First-principles data

YPtIn2 [#63] was studied in DFT (r2SCAN), where its energy of formation equals -0.9 eV/atom.
Within hybrid DFT (HSE06), K4HgP2 [#166] is found to have a calculated least direct gap of 1.66 eV, a density of 2.75 g/cm³ and an energy above competing phases of -79 meV/atom.
Within DFT (r2SCAN), Ba2CaWO6 [#87] is found to have a density of 6.66 g/cm³, an energy above competing phases of -69 meV/atom and a cohesive energy of 6.19 eV/atom.
KTaO3 [#46] (ion: K, by: vacancy) was studied in the learned potential PET-MAD (on structures that it relaxed and DFT didn't), where its migration barrier for K by vacancies, by a learned potential equals 0.49 eV and its migration barrier for K by vacancies in all three directions, by a learned potential equals 0.51 eV.
Within DFT (r2SCAN), MnIrGa [#119] is found to have a largest atomic moment of 3.75 μB, a magnetisation of 0.00 T, a size of the spin polarisation at Fermi level of 0.0 % and a lead of parallel spins over the best other order of -283 meV per magnetic atom.
Within DFT (r2SCAN), Zr4TcB2As [P4/mbm] is found to have an energy of formation of -0.8 eV/atom.
Within DD-r²SCANH with spin-orbit coupling, CaMgRhH5 [#129] is found to have a calculated band gap of 1.3 eV.
MgCoF6 [P21/c] was studied in r²SCAN+U, where its density equals 3.56 g/cm³ and its energy above competing phases equals -17 meV/atom.
Within DFT (PBE), LuNbO4 [Cmcm] is found to have a net moment of 0.0 μB/atom.
Within DFT (PBE), CsNpO4 [#14] is found to have a density of 6.06 g/cm³, an energy above competing phases of -95 meV/atom and a cohesive energy of 5.54 eV/atom.
BaLaSc2O5 [#123] was studied in DFT (PBE), where its density equals 5.48 g/cm³, its cohesive energy equals 6.55 eV/atom and its states at Fermi level equals 0.21 per eV per atom.
Within a fit to the RPA's screening (on r²SCAN's bands), LiCuAl2Se4 [#82] is found to have an inverse range of the screening of 1.19 Å⁻¹.